Zr5MoN6(10-1) surface in C2/m, no. 12; r2SCAN; surface energy 1.42 J/m2
Mo3Se4(2-1-13) surface in R-3, no. 148; r2SCAN+rVV10; surface energy 0.60 J/m2
Sm2BeGa2O7(310) surface in P-421m, no. 113; r2SCAN; surface energy 1.46 J/m2
chalcopyrite AgAlTe2(102) surface; r2SCAN; surface energy 0.37 J/m2
In8As7P in F-43m, (110) surface; r2SCAN+rVV10; surface energy 0.71 J/m2
In5As3S3(110) surface in Pmm2, no. 25; r2SCAN+rVV10; surface energy 0.69 J/m2
Ti2InN MAX phase(10-11) surface; LDA; surface energy 1.99 J/m2
Mn2CoB2(111) surface in Cmmm, no. 65; r2SCAN; surface energy 2.53 J/m2
Y3Pt4Si4 in Immm, (100) surface; r2SCAN; surface energy 1.51 J/m2
MnFe4Ga(02-21) surface in P3m1, no. 156; r2SCAN; surface energy 2.04 J/m2
cubic LaTiO3 in Pm-3m, (110) surface; r2SCAN+rVV10; surface energy 1.43 J/m2
As2TeS6(110) surface in C2/m, no. 12; r2SCAN+D4; surface energy 0.17 J/m2